DFT results

EAM (force field) predicts that L10 FeNi [P4/mmm] has an energy relative to the CsCl-type phase of 5.61 meV per atom. DFT (PBEsol) predicts that rhombohedral BiGa [No. 166] (remark: doubtful: it includes the strain energy of another functional's geometry) has an energy relative to the CsCl-type phase of 47.10 meV per atom. r2SCAN meta-GGA gives rhombohedral BiTl [No. 166] (remark: doubtful: it includes the strain energy of another functional's geometry) an energy relative to the CsCl-type phase of -38.84 meV per atom. DFT (PBEsol) gives β1-ZnNi (remark: doubtful: it includes the strain energy of another functional's geometry) an energy relative to the CsCl-type phase of -15.67 meV per atom. DFT (PBE) gives rocksalt TlCl an energy relative to the CsCl-type phase of -46.42 meV per atom. r2SCAN+rVV10 gives fct PtCo (remark: doubtful: it includes the strain energy of another functional's geometry) an energy relative to the CsCl-type phase of -107.2 meV per atom. r2SCAN meta-GGA predicts that rhombohedral ZnAg [No. 166] (remark: doubtful: it includes the strain energy of another functional's geometry) has an energy relative to the CsCl-type phase of 19.90 meV per atom.